Compound  Case  Theory  Remark  Solute segregation energy to the energetically preferred site from a substitutional site in bulk NiSi2 (negative if bound) [eV]
Ru on the Ni site at the Σ11 (113)[1-10] symmetric tilt grain boundary in fluorite NiSi2  one segregated atom for every 0.72 nm² of boundary  r²SCAN  not checked against measurements  -0.10